| Crystal | Symmetry | System | Method | Remark | Result | observed |
|---|---|---|---|---|---|---|
| palladium silicide (Pd2Si) | P31m, trigonal | palladium-site scandium (ScPd) (4-fold site), 1/18 substitution | DFT-r2SCAN | - | substitution energy 0.70 eV | - |
| ScPd | Cmcm | (001) surface, 8.9 Å film | MS-PBEl | - | WF 3.73 eV | - |
| Co4ScLa3Ge2Si2 | I4mm, tetragonal | - | MACE-MPA-0 (machine-learned potential) | doubtful: it relaxed to a cell whose proportions differ from the given one's by over 8% | polycrystalline shear modulus in the Voigt-Reuss-Hill approximation 33.80 GPa; VRH Young's modulus 86.31 GPa; ω_max(Γ) of the simulation cell 323.5 1/cm; ΔE_mix vs. P4mm La2Co2GeSi and P4mm Sc2Co2GeSi 19.47 meV atom⁻¹; ν_VRH 0.277; isotropic aggregate VP 4.116 km/s | - |
| CeCuOS | P4/nmm | neutral S interstitial, 32-atom cell | DFT-PBEsol | - | largest displacement of a host atom 0.959 Å | - |
| Pt3Au2 | P-3m1 | neutral Au vacancy, 35-atom cell, Au-rich | DFT-PBEsol | - | ΔEf 0.69 eV | - |
| TiMo11 | Cmmm | (010) surface, 6.6 Å film | DFT-HSE06 | - | WF 4.83 eV | - |
| Mo2Se3Te | - | sheet | HSE12s | - | computed largest energy gap near the Fermi level 1.764 eV; computed gap between the highest occupied and lowest unoccupied levels 1.764 eV | - |
| Ir3Zn | Imm2 | (100) surface, 8.2 Å film | DFT-PBEsol | - | WF 4.89 eV | - |
| hafnium tantalum titanium selenide (HfTaTi2Se8) | C2/m, monoclinic | - | r²SCAN+D3(BJ) | - | cell volume per atom 22.7 Å3/atom | - |
| gold nickel antimonide (AuNiSb) | F-43m, cubic | gold-site mercury (HgAu), 1/8 substitution | PET-OMat-S (machine-learned potential) | - | substitution energy 0.40 eV | - |
| Ni-Ag-Sn compound Ni3AgSn3 | Cm, monoclinic | (010) face, d_slab = 10.2 Å | r²SCAN+rVV10 | - | density of states within about 0.2 eV of the Fermi energy 0.633 states/eV per atom | - |
| Zr4GaPN2 | P-6m2 | - | DFT-PBEsol | - | elastic constant C33 295.8 GPa; elastic constant C44 131.2 GPa; ν_VRH 0.241; isotropic aggregate VP 6.823 km/s; transverse elastic wave velocity in the polycrystal 3.987 km/s; Debye temperature from elastic constants 530.3 K | - |
| In-Sn compound InSn | I41/amd, tetragonal | (110) face, d_slab = 6.9 Å | DFT-HSE06 | - | density of states within about 0.2 eV of the Fermi energy 0.349 states/eV per atom | - |
| RbO2F2 | C2/m, monoclinic | - | DFT-r2SCAN | - | density of states within about 0.2 eV of the Fermi energy 0.860 states/eV per atom | - |
| Ba-Sr compound Ba2Sr7 | P-31m, trigonal | neutral barium vacancy defect (VBa), Sr-rich case, periodic cell with 27 atoms | rev-vdW-DF2 | doubtful: it includes the strain energy of another functional's geometry | ΔEf 1.21 eV | - |
| NiPS | Pca21, orthorhombic | neutral sulfur vacancy defect (VS), cell size N_atoms = 24 | BLYP | - | density of states within about 0.4 eV of the Fermi energy 0.536 states/eV per atom | - |
| SbAt3 | R-3 | - | rVV10 | - | elastic constant C13 11.15 GPa; elastic constant C33 26.20 GPa; elastic constant C44 7.90 GPa; ν_VRH 0.294 | - |
| Mg-Pd-In compound Mg3Pd4In2 | P-3m1, trigonal | neutral indium vacancy defect (VIn), supercell size: 36 atoms, reference: pure elements | r²SCAN+rVV10 | - | ΔEf 2.41 eV | - |
| tantalum vanadium tungsten silicide (TaVWSi6) | Fmm2, orthorhombic | (010) face, d_slab = 15.8 Å | DFT-PBEsol | - | E_surf 2.37 J m-2 | - |
| Mg2GeSiN4 | Pmn21 | - | r²SCAN+D3(BJ)-ATM | doubtful | hole conductivity effective mass (directional harmonic mean) 1.423 mₑ | - |
| tantalum molybdenum sulfide (TaMoS4) | R3m, rhombohedral | neutral sulfur vacancy defect (VS) (site 2 of 4), cell size N_atoms = 24 | r²SCAN+D3(BJ) | - | average outward displacement of the defect's nearest neighbors 0.162 Å; largest displacement of a host atom 0.364 Å | - |
| Pt | P63/mmc | (10-10) surface, 9.5 Å film | DFT-HSE06 | - | computed energy gap 0.00 eV | bulk Pt (phase not stated): band gap = 0 eV (a metal, no gap) |
| yttrium palladium zinc silicide (Y3PdZn3Si2) | P31m, trigonal | neutral zinc on the silicon site (ZnSi), cell size N_atoms = 27 | r²SCAN+D3(BJ) | - | density of states within about 0.4 eV of the Fermi energy 0.431 states/eV per atom | - |
| Ir-Rh-Ni-Pt compound Ir4Rh6NiPt3 | P1, triclinic | - | DFT-r2SCAN | - | average distance from Ni to its 12 nearest neighbors 2.680 Å | - |
| barium iron oxide (Ba3Fe2O8) | R-3m, rhombohedral | - | DFT-r2SCAN | - | E_form -2.20 eV per atom | - |
| sodium strontium lanthanum sulfide (NaSr2LaS4) | P2/m, monoclinic | neutral strontium vacancy defect (VSr) (site 2 of 2), supercell size: 32 atoms, reference: pure elements | DFT-PBEsol | - | ΔEf 7.37 eV | - |
| SnGe | Cm | - | DFT-HSE06 | - | density of states within about 0.4 eV of the Fermi energy 0.068 states/eV per atom | - |
| Al3Ga3P5As | P1 | - | DFT-HSE06 | - | average distance from Al to its 4 nearest neighbors 2.382 Å | - |
| Heusler GaNi2V(110) surface | - | d_slab = 8.1 Å | DFT-r2SCAN | - | E_surf 1.99 J m-2 | - |
| ordered PbSe0.375Te0.625 | P-4m2, tetragonal | neutral tellurium vacancy defect (VTe) (site 4 of 4), cell size N_atoms = 32 | DFT-r2SCAN | - | average outward displacement of the defect's nearest neighbors -0.135 Å; largest displacement of a host atom 0.214 Å | - |
| strontium silver gallium silicide (SrAg2GaSi) | I4mm, tetragonal | (100) face, d_slab = 8.9 Å | DFT-r2SCAN | - | E_surf 0.93 J m-2 | - |
| ZnAg2SiO4 | Pc, monoclinic | zinc-site arsenic (AsZn), 1/4 substitution | DFT-PBEsol | - | substitution energy 2.21 eV | - |